Zn7S4Te3 [R3m], neutral Cu interstitial, 42-atom cell by optPBE-vdW (remark: doubtful: the moment doesn't fit the electron count, so bands are partly filled on this k-mesh) → total magnetization of the cell 0.695 μB, maximum atom-resolved spin moment 0.072 μB
orthorhombic LaPtSi₂ [No. 63] by HSE06 → calculated Eg 0.00 eV
monoclinic Fe₃CoB₄ [No. 8] by r²SCAN (remark: doubtful: it relaxed to a cell whose proportions differ from the given one's by over 8%) → net spin moment 0.79 μB per atom
orthorhombic YZr₅Zn₆ [No. 71], (001) facet, 14.1 Å thick by HSE06 (remark: doubtful: it includes the strain energy of another functional's geometry) → surface energy 1.83 J/m²
hexagonal BaCuAs [No. 194], neutral missing Ba atom, 24 atoms per supercell, pure elements as reference by PBEsol (remark: doubtful) → E_f 3.61 eV
tetragonal Ca₂Cu₄Si₃P [No. 99] by AM05 → electronic density of states near the Fermi level (within about 0.4 eV) 0.262 states/eV per atom
monoclinic RbNaPtAs₂ [No. 15] by r²SCAN → a-axis lattice constant 6.628 Å, b lattice parameter 12.63 Å, c-axis length 6.186 Å
tetragonal Sc₅Ag₄Cd [No. 123] by r²SCAN → electronic density of states near the Fermi level (within about 0.4 eV) 0.838 states/eV per atom
orthorhombic HfVGe [No. 69] by LAK → electronic density of states near the Fermi level (within about 0.4 eV) 0.479 states/eV per atom
rhombohedral CdGaBiTe [No. 160] by PBEsol → mean atomic volume 32.7 Å³/atom
monoclinic SrLaCuSe₃ [No. 11], (010) facet, 8.2 Å thick by HISS+SOC → IP 5.47 eV
tetragonal ordered Ge₀.₂₅Si₀.₇₅ [No. 115], substitutional Sn on the Si site (site 3 of 4), 1 of 24 replaced by HSE06 (remark: doubtful: it includes the strain energy of another functional's geometry) → substitution energy 0.55 eV
tetragonal ordered Hf₀.₇₅Zr₀.₂₅O₂ [No. 111] by r²SCAN → ΔEf -3.74 eV per atom
tetragonal Ba₂F₂BrI [No. 99], neutral missing Br atom, 24-atom supercell by r²SCAN → average outward displacement of the defect's nearest neighbors -0.009 Å, displacement d_max of the most displaced host atom 0.051 Å
monoclinic TaWSi₄ [No. 12], neutral B interstitial, 36 atoms per supercell, pure elements as reference by LDA (remark: doubtful: it includes the strain energy of another functional's geometry) → E_f 0.51 eV
Cu3PSe4 [Pmn21], Mn substituting for Cu (site 2 of 2), 1 in 12 by SOGGA11 (remark: doubtful: the moment doesn't fit the electron count, so bands are partly filled on this k-mesh) → total magnetization of the cell 4.115 μB, maximum atom-resolved spin moment 3.916 μB
orthorhombic Sc₂PdCuAl₄ [No. 38] by optB86b-vdW → electronic density of states near the Fermi level (within about 0.2 eV) 0.327 states/eV per atom
half-Heusler MgCuSb, neutral Cu self-interstitial, 24-atom supercell by r²SCAN → displacement d_max of the most displaced host atom 0.077 Å
orthorhombic ordered W₀.₅Mo₀.₅Te₂ [No. 35], isolated sheet, 1-layer-thick film by r2SCAN+rVV10 → IP 4.98 eV
wolframite-type NiMoO₄, substitutional Re on the Mo site, 1 of 4 replaced by r²SCAN (remark: not the ground state) → a-axis lattice constant 4.568 Å, b lattice parameter 5.653 Å, c-axis length 4.865 Å, average distance from the dopant site to its 6 nearest neighbors 1.915 Å, change in average atomic volume -0.158 %
Ga5Al3As2Sb6 [Pm] by PBEsol+D3(BJ) → calculated electronic gap between occupied and empty levels 0.032 eV
VPd₃Cu₂, (101)-oriented film, thickness ≈ 13 Å, indexed as {301} in the underlying tetragonal cell by PBEsol → electronic density of states near the Fermi level (within about 0.2 eV) 0.759 states/eV per atom
tetragonal Rb₂CdCl₂Br₂ [No. 139] by r2SCAN+D4 → electron effective mass 0.46 mₑ
monoclinic CoSeBr [No. 12], isolated sheet, 1-layer-thick film by HSE06+BSE → binding energy of the lowest zero-momentum exciton 0.691 eV, excitation energy of the lowest-lying bright excitonic state 1.789 eV
tetragonal Ag₂CuSnSe₄ [No. 121], (100) facet, 11.4 Å thick by r²SCAN → average distance from each atom to its closest neighbor 2.484 Å, extent of the slab's atomic coordinates along the surface normal 11.39 Å, minimum nearest-neighbour distance 2.392 Å
trigonal Ba₂MgF₆ [No. 164], (101̄0) facet, 9.9 Å thick by HSE06 → electron affinity 0.54 eV
orthorhombic CrIr₅ [No. 65] by PBEsol → mean atomic volume 13.6 Å³/atom
tetragonal Ti₄CoCu₃ [No. 107] by PBEsol → electronic density of states near the Fermi level (within about 0.4 eV) 0.933 states/eV per atom
tetragonal LaSnO [No. 129], substitutional C on the O site, 1 of 8 replaced by r²SCAN → a-axis lattice constant 4.136 Å, c-axis length 8.489 Å, average distance from the dopant site to its 4 nearest neighbors 2.374 Å, change in average atomic volume 3.187 %
monoclinic Au₃Cu₂ [No. 12] by PBEsol → lowest optical phonon frequency at Γ (imaginary shown as negative) 77.51 1/cm
rhombohedral ordered NiTe₀.₅Se₁.₅ [No. 166], isolated sheet, 2L by r2SCAN+rVV10 → work function Φ 4.98 eV
trigonal Ca₉Sn₃O₂ [No. 164], substitutional Cd on the Ca site (14-fold site), 1 of 18 replaced by r2SCAN+D3(BJ) → substitution energy 2.10 eV